DFT results

Within r²SCAN, ordered MgS0.5Se0.25Te0.25 in I-42m is found to have an electron effective mass m* of 0.29 mₑ. Al3PSb2 in P3m1 (P = 1.5 GPa) was studied in PET-OMAD-S (machine-learned potential), where its V/N equals 25.4 Å3/atom. Within MGGAC, ordered HfZn0.5Cd0.5 in P4/mmm (with the lattice vectors of Hf2ZnIn) is found to have a mean density of states in a window of roughly ±0.2 eV centred on EF of 0.892 states/eV per atom and a mean magnitude of the group velocity on the Fermi surface of 3.756 10⁵ m/s. Within r²SCAN, ordered Ba0.25Sr0.5Ca0.25O in Cmmm (biaxial ε∥ = -0.8%, (001) plane) is found to have a softest optical mode frequency at q = 0 (negative if unstable) of 84.50 cm^-1, an average ε∞ of 3.678 and a mean long-wavelength refractive index of 1.918.